Calculated properties

Formula  Symmetry  System  observed  Method  Remark  Result
InTeS  P21/c  -  -  r²SCAN+rVV10  -  E_form -0.49 eV atom⁻¹
ZrSiO4  I41/amd  (310) surface  -  r²SCAN  -  specific surface energy 1.30 J m⁻²
ScSbO4  #60  -  -  r²SCAN+rVV10  -  calculated density 5.39 g cm⁻³; energy relative to competing phases 36 meV/atom; cohesive energy 5.65 eV atom⁻¹
LaNiZn  #189  spin polarization neglected  -  r²SCAN  -  E_form -0.35 eV atom⁻¹
D022 NbGa3  -  scandium dissolved at low concentration  -  r²SCAN  -  heat of solution of scandium on the niobium sublattice -1.82 eV; enthalpy of solution of Sc substituting for Nb at the solubility limit 0.23 eV; misfit volume of substitutional scandium on the niobium sublattice 4.4 Å³; Sc–vacancy binding energy for Sc on the Nb site -0.16 eV
Ce2Nd2O7  #63  -  -  G0W0@r²SCAN  4f levels left out  calculated direct–fundamental quasiparticle gap difference (G₀W₀, electron–hole interaction neglected) 0.05 eV
(110)-oriented Zn3TeS2 surface  #36  -  -  RPBE  -  RPBE-calculated hydrogen adsorption energy ΔE_H* 1.62 eV
LBGO (LaGeBO5)  #144  -  -  DD-RSH-CAM with spin-orbit coupling  -  calculated lowest direct band-to-band transition energy minus band gap in DD-RSH-CAM 0.01 eV
trinickel boride (Ni3B)  #62  (011)-oriented surface, spin polarization neglected  -  LDA  -  specific surface energy 2.82 J m⁻²
Be2AsN3  #36  -  -  HSE06  -  average volume per atom 8.5 Å3/atom
La3Nb8O24  #25  neutral missing O atom (v_O)  -  r²SCAN  -  net magnetic moment of the vacancy supercell relative to the pristine supercell 1.23 Bohr magnetons
(111)-oriented B2 YCd surface  #221  -  -  r²SCAN  -  specific surface energy 1.20 J m⁻²
La3Pt4Ga7  C2/m  (001) surface  -  r²SCAN+rVV10  -  specific surface energy 1.25 J m⁻²
beta-lithium beryllium silicate  -  -  -  the study of doping limits (r²SCAN, against HSE06's band edges)  -  n-type Fermi-level limit below EC 2.08 eV; p-type doping limit relative to the valence band maximum 1.33 eV
V2MoO8  #35  -  -  DD-r²SCANH with spin-orbit coupling  -  calculated VBM–CBM gap 2.47 eV
PtPb2  #140  compare: mixture  -  BEEF-vdW  relaxed again to a volume 9% larger than its try's  energy of formation ΔEf at the BEEF-vdW level -0.135 eV atom⁻¹; BEEF-vdW ensemble spread in E_form 0.054 eV atom⁻¹; ensemble spread of the energy of decomposition into competing phases 28 meV/atom; share of ensemble functionals that energetically favor it over the mixture of competing phases 30 %
praseodymium monosilicide (PrSi)  #62  (110)-oriented surface  -  r²SCAN  -  work function Φ 3.05 eV
Gd2HgO4  #12  -  -  r²SCAN  -  E_form -2.81 eV atom⁻¹
Ca3Pd2Zn2As4  #164  -  -  r²SCAN  -  calculated density 5.44 g cm⁻³; energy relative to competing phases 21 meV/atom; cohesive energy 3.56 eV atom⁻¹; total DOS at the Fermi energy 0.37 per eV per atom
alpha-strontium monoaluminate  -  -  formation enthalpy -554.98 kcal/mol, or -3.438 eV/atom (298 K)  r²SCAN+rVV10  -  E_form -3.37 eV atom⁻¹
hafnium(I) chloride (HfCl)  #166  -  -  r²SCAN+D4  -  K0 41 GPa
In2ZrSe3  #11  -  -  HSE06  -  calculated VBM–CBM gap 0.60 eV
lanthanum orthoarsenate (LaAsO4)  #14  (001)-oriented surface  -  r²SCAN+rVV10  -  IP 7.56 eV
NdNiAl4  #63  -  -  r²SCAN  -  E_form -0.57 eV atom⁻¹